Simulation summary

SevenNet-0 (machine-learned potential) gives Mg4Mn3S6Se (R3m) an isotropic shear modulus μ (Hill approximation) of 19.01 GPa, a modulus of elasticity (Hill average) of 50.79 GPa, an elastic stiffness constant C11 of 80.87 GPa, an elastic stiffness constant C12 of 39.07 GPa, an elastic stiffness constant C13 of 33.53 GPa and an elastic stiffness constant C33 of 89.76 GPa.
PET-OMat-S (machine-learned potential) gives Ta4Al2CN (P-31m) an isotropic shear modulus μ (Hill approximation) of 96.18 GPa, a modulus of elasticity (Hill average) of 245.7 GPa, an ω_max(Γ) of the simulation cell of 673.7 cm^-1, an E − E(P-3m1 ordering) of -7.126 meV/atom, a ν_VRH of 0.277 and a speed of sound (longitudinal, polycrystalline) of 5.179 km/s.